DFT results

cubic SrTiO3 (Pm-3m) | DFT-LDA | softest optical mode frequency at q = 0 (negative if unstable): 22.36 cm-1 | direction-averaged optical dielectric constant: 6.319; vs experimental value: electronic permittivity 6.2 (from n squared)